Simulation summary

According to HSE06, TiAuCuZn (space group F-43m) has an elastic constant C44 of 87.85 GPa and a Poisson's ratio (Hill average) of 0.366.